With r2SCAN+rVV10, we obtain for the reaction Ru(dmpd)2 → Ru(dmpd)* + dmpd* (Ru(dmpd)2 = bis(2,4-dimethylpentadienyl)ruthenium) on clean Pt(111) surface (supercell area of 1.07 nm²) (remark: an unconfirmed saddle; its electronic state is in doubt) a net Bader charge of the reacting Pt atom at the TS of 0.07 e and a net Bader charge of the reacting Ru atom at the TS of 0.74 e.